Calculated properties

crystal  space group  system  theory  third- to second-order force ratio F3/F2 in percent at classical thermal displacements  four-phonon scattering as a percentage of all scattering of heat-carrying phonons  percentage contribution of tunneling to thermal conductivity
tetragonal RhNbO₄  No. 109  at 600 K  r²SCAN  20  12  15
LaYO2Te  I4mm  at 300 K  r²SCAN  15  11  2